Within BEEF-vdW on rescaled rev-vdW-DF2 geometries, an adsorbed Si atom on NiAl(110) with mixed Al–Ni termination (1.4 Si atoms per nm², energetically preferred site) (remark: the same calculation in rev-vdW-DF2 missed its lab check on pure metals) is found to have an adsorption energy (Si taken from solid Si, negative if exothermic) of 0.35 eV.
Within RPBE-D3(0) on r2SCAN+rVV10 geometries, one H2 molecule on free-standing graphene with a divacancy (remark: r2SCAN+rVV10 missed its lab check on the few such cases measured; the molecule can also react with the sheet) is found to have a physisorption binding energy Eb (negative for a bound state) of -0.058 eV.
O adsorbed on Ru(0001) (1.7 O atoms per nm², energetically preferred site) was studied in RPBE on rescaled rev-vdW-DF2 geometries (remark: the same calculation in rev-vdW-DF2 missed its lab check on pure metals), where its energy change on adsorbing one oxygen atom from gaseous H2O, leaving H2 in the gas phase (negative if energy is released) equals -0.24 eV.
one H2 molecule on free-standing monolayer h-BN with a single N vacancy (the relaxed defect's two sides differ, and one is called the upper) was studied in HSE06-D3(BJ) on r2SCAN+rVV10 geometries (remark: r2SCAN+rVV10 missed its lab check on the few such cases measured; the molecule can also react with the sheet), where its adsorption energy (in its physisorption well on the upper side, negative if bound) equals -0.072 eV.
Within rev-vdW-DF2, atomic P on the ferromagnetic Co(0001) surface (2.1 P atoms per nm², energetically preferred site) (remark: this method missed its lab check on pure metals) is found to have a phosphorus adsorption energy ΔE_ads referenced to PH3(g) − 3/2 H2(g) (negative values are exothermic) of -1.52 eV.
Within ωB97M-V//r2SCAN+rVV10, AlMe2Cl adsorbed on hydroxylated tetragonal SrTiO3(001), SrO-ended, with 3.3 OH that bridge two Sr and 3.3 lattice OH per nm² (coverage 0.83 per nm², intact) (remark: not checked against measurements; partly dissociated, with a bond stretched by over 18%; the real surface's reconstruction is left out; the surface is metastable, as it has a lower form) is found to have an adsorption energy relative to half a free dimethylaluminium chloride molecule, [AlMe2Cl]2 of -2.54 eV.
Within rev-vdW-DF2//r2SCAN+rVV10, AlCl3 on SH/H-terminated Ge(100)-(2×1), one of each per dimer, with the SH groups all on one side of the dimer row (molecularly adsorbed at 0.78 per nm²) (remark: not checked against measurements) is found to have an Ead referenced to 0.5 Al2Cl6 of -0.62 eV.
Within RPBE-D3//r2SCAN+rVV10, AlCl3 adsorbed on Si(100)-(2×1), with one Br on each dimer atom (coverage 0.85 per nm², intact) (remark: not checked against measurements) is found to have an Ead referenced to 0.5 Al2Cl6 of 0.16 eV.
one H2 molecule on free-standing monolayer 1H-WSe2 with one Se vacancy in the upper face was studied in RPBE-D3(0) on r2SCAN+rVV10 geometries (remark: r2SCAN+rVV10 missed its lab check on the few such cases measured; the molecule can also react with the sheet), where its adsorption energy (in its physisorption well on the upper side, negative if bound) equals -0.119 eV.
Within r2SCAN+rVV10, BH3 adsorbed on hydroxylated monoclinic HfO2(-111), with 2.3 terminal OH and 2.3 bridging OH per nm² (coverage 0.76 per nm², intact) (remark: not checked against measurements) is found to have an Ead referenced to 0.5 B2H6 of -0.98 eV.
Within r2SCAN+rVV10 on rescaled rev-vdW-DF2 geometries, an adsorbed P atom on RhAl(110) with mixed Al–Rh termination (1.3 P atoms per nm², energetically preferred site) (remark: the same calculation in rev-vdW-DF2 missed its lab check on pure metals) is found to have a phosphorus adsorption energy ΔE_ads referenced to PH3(g) − 3/2 H2(g) (negative values are exothermic) of -0.74 eV.
Within HSE06-D3//r2SCAN+rVV10, AlMe2Cl adsorbed on bare rutile TiO2(110) (molecularly adsorbed at 0.87 per nm²) (remark: not checked against measurements; depends on the slab's thickness) is found to have an adsorption energy relative to half a free dimethylaluminium chloride molecule, [AlMe2Cl]2 of -1.57 eV.
Within ωB97M-V//r2SCAN+rVV10, the reaction InCH3(g) → InCH3* (adsorption of a growth species) on H-terminated AlN(0001)-(2×2) with N adatoms (1.00 nm² supercell) (remark: not checked against measurements; a bond of the slab itself opens) is found to have an adsorption energy Ead (more negative means stronger binding) of -1.47 eV.
one Ne atom on free-standing graphene with a six-atom hole (one ring) whose 6 rim atoms each carry one H was studied in rev-vdW-DF2 on r2SCAN+rVV10 geometries (remark: r2SCAN+rVV10 missed its lab check on the few such cases measured), where its physisorption binding energy Eb (negative for a bound state) equals -0.041 eV.
AlMe3 adsorbed on α-cristobalite SiO2(101) with 4.9 Si-H per nm² (molecularly adsorbed at 0.61 per nm²) was studied in rev-vdW-DF2//r2SCAN+rVV10 (remark: not checked against measurements), where its E(adsorbate/surface) − E(surface) − ½E(Al2Me6) equals -0.03 eV.
Within r2SCAN+rVV10 on rescaled rev-vdW-DF2 geometries, atomic B on the Ta(110) surface (1.6 B atoms/nm², most stable site) (remark: the same calculation in rev-vdW-DF2 missed its lab check on pure metals) is found to have a boron adsorption energy ΔE_ads referenced to BH3(g) − 3/2 H2(g) (negative values are exothermic) of -1.23 eV.